{"compound": "Te-doped GaAlAs₂ (P-4m2, 3.12% of As sites substituted, 6.8×10²⁰ cm⁻³)", "system": "ordered alloy, periodic dopants in charge state q = 0, undoped lattice parameters from r2SCAN, w/o SOC", "method": "r2SCAN", "remark": "not checked against measurements", "impurity potential seen by electrons 0.00 eV from EC at a crystal momentum transfer of 1.11 Å⁻¹ (rms matrix element × V_cell) [eV Å³]": 18}
{"compound": "AlAs (F-43m) with Te on 6.25% of the As sites (1.4×10²¹ cm⁻³)", "system": "periodic array of neutral dopants, at the undoped r2SCAN lattice, no spin-orbit coupling", "method": "LAK on r²SCAN geometries", "remark": "not checked against measurements", "impurity potential seen by electrons 0.00 eV from EC at a crystal momentum transfer of 1.11 Å⁻¹ (rms matrix element × V_cell) [eV Å³]": 73}
{"compound": "O-doped Si₃Ge (P-4m2, 6.25% of Ge sites substituted, 7.5×10²⁰ cm⁻³)", "system": "ordered alloy, periodic array of neutral dopants, at the undoped r2SCAN lattice, site symmetry mm2, no spin-orbit coupling", "method": "HSE06 on r²SCAN geometries", "remark": "not checked against measurements", "impurity potential seen by electrons 0.21 eV from EC at a crystal momentum transfer of 0.57 Å⁻¹ (rms matrix element × V_cell) [eV Å³]": 15}
{"compound": "cubic ZnS (F-43m) with Br on 6.25% of the S sites (1.6×10²¹ cm⁻³)", "system": "periodic array of neutral dopants, at the undoped r2SCAN lattice, no spin-orbit coupling", "method": "HSE06 on r²SCAN geometries", "remark": "not checked against measurements", "impurity potential seen by electrons 1.21 eV from EC at a crystal momentum transfer of 1.17 Å⁻¹ (rms matrix element × V_cell) [eV Å³]": 16}
{"compound": "In2O3 (Ia-3) with Te on 3.12% of the In sites (9.5×10²⁰ cm⁻³)", "system": "periodic array of neutral dopants, site beside 6 O, at the undoped r2SCAN lattice, site symmetry 3, no spin-orbit coupling", "method": "r2SCAN", "remark": "not checked against measurements; another form is close in energy, and other methods may prefer it", "impurity potential seen by electrons 1.21 eV from EC at a crystal momentum transfer of 0.62 Å⁻¹ (rms matrix element × V_cell) [eV Å³]": 170}